Simulation summary

formula & space group & method & net magnetic moment μ [μB/atom] \\
\hline
RbZn4P3 & P4/mmm & HSE06 & 0.00 \\